Computed values

According to r²SCAN+U, SrV3O7 (space group Pmmn) has a crystal density of 3.92 g cm⁻³ and an energy above the lowest-energy combination of other phases of 10 meV atom⁻¹.
According to PBEsol, InCu3 (space group P63/mmc, No. 194) has a heat of formation of -0.01 eV atom⁻¹.
At the r²SCAN+rVV10 level, SrPdIn6 (space group P4/mmm) shows a computed VBM–CBM gap of 0.00 eV.
According to r²SCAN, Bi2SiO5 (space group Cmc21) has a phonon thermal conductivity κph in the direction where it is highest, from the Boltzmann equation with r2SCAN at 300 K of 3.22 W/m-K.
At the r²SCAN+rVV10 with independent particles and HSE06's gap, at long wavelengths level, HfH2Te (space group R3m, No. 160) (gap: HSE06, wavelength: 1550, thickness: 500) shows a long-wavelength refractive index (IPA) of 3.995 and an independent-particle birefringence Δn in the long-wavelength limit of 0.582.
At the HSE06 level, zircon-type VLaO4 shows an electronic dielectric constant of 3.68, a lowest zone-center optical phonon frequency of 98 cm^-1 and a highest Γ-point phonon frequency including LO–TO splitting of 966 cm^-1.
According to Boltzmann equation in r²SCAN, with Te's mass set to 27.5, Be2MgTe3 (space group Cc, No. 9) (temperature: 300, mass of: Te, mass: 27.5) has an off-diagonal share of the phonon thermal conductivity at 300 K from r2SCAN Boltzmann transport with one atomic species assigned a different mass of 1.05 %, a 4-phonon to total scattering rate ratio τ_4ph⁻¹/τ_tot⁻¹ for heat-carrying modes with one element's mass rescaled (phonon BTE, r2SCAN, 300 K) of 7.2 %, a phonon MFP at 50% κL accumulation at 300 K from the r2SCAN BTE with the atomic mass of one element modified of 151.7 nm, an a-axis lattice thermal conductivity κ_lat at 300 K with mass substitution on one element (r2SCAN, phonon BTE) of 17.93 W/m-K, a b-direction κph at 300 K from the Peierls–Boltzmann equation at the r²SCAN level, with one element assigned a different atomic mass of 16.74 W/m-K and a c-axis lattice thermal conductivity at 300 K from the Boltzmann transport equation in r2SCAN with the atomic mass of one element altered of 17.40 W/m-K.
According to G₀W₀@r²SCAN, before the exciton, cristobalite-type BAsO4 (space group I-4) has a computed Eg (G0W0, no excitonic correction) of 8.26 eV.
According to r²SCAN+rVV10, Li5H4 (space group P-3m1, No. 164) has a smallest eigenvalue of the plasma frequency tensor of 0.67 eV, a ratio of the two largest principal plasma energies (smaller/larger) of 1, a solar-weighted absorptance of a planar surface of 68 %, a light transmittance τv of a layer of thickness 10 nm under daylight illumination of 88 %, a −ε′/ε″ (633 nm) of 0.00 and a reflectance at 633 nm of 7 %.
At the isotropic Eliashberg theory in r²SCAN level, Nb4Sr3O12 (space group Im-3, No. 204) shows an isotropic Eliashberg Tc of 0.0 K.
According to r²SCAN, a (001)-oriented surface of MgNaBO3 (space group C2/c, No. 15) has a γ_surf of 1.14 J/m².
At the r²SCAN, for the best-conducting or the mean polarisation level, NiCo3 (space group Pm-3m, No. 221) (remark: above a zero of ε1 at 6.42 eV that is too damped to count) shows a lowest plasmon energy for the most conductive or the average polarisation of 11.94 eV.
According to r²SCAN+rVV10, LiAsF6 (space group R-3, No. 148) has a crystal density of 3.70 g cm⁻³, an energy above the lowest-energy combination of other phases of -141 meV atom⁻¹ and an E_coh of 3.88 eV atom⁻¹.
At the r²SCAN level, Zr2CuAs (space group P21/m) shows a mean atomic volume of 18.0 Å3/atom.
At the r²SCAN level, a (120)-oriented surface of TiLi2TeO6 (space group P2/c, No. 13) shows a γ_surf of 0.83 J/m².
According to r²SCAN, LaCuO3 (space group R-3c) has a heat of formation of -2.27 eV atom⁻¹.